Calculated properties

Formula	Space group	Theory	Volume [Å³ per atom]
Y2PdAs2	P6_3mc	PBEsol	21